## Sr3Fe2Ge3O12 (space group Ia-3d)
r²SCAN+U results
electron effective mass mn* (density of states): 3.8 m₀
NC (300 K): 1.9e+20 cm^-3
energy distance to the next-lowest conduction band with the same spin orientation: 0.00 eV
effective mass of a hole (m*h): 23 m₀
mh* (DOS): 16 m₀
NV (300 K): 1.6e+21 cm^-3

## Nd3InS6 (space group Pnnm)
r2SCAN results
shortest In–S distance: 2.46 Å
shortest Nd–S distance: 2.82 Å

## Sn4Sb3Te (space group Cmmm)
r²SCAN+rVV10 results
B0: 57 GPa

## Sc2Ru4Ga3 (space group C2/m)
r2SCAN results
B0: 164 GPa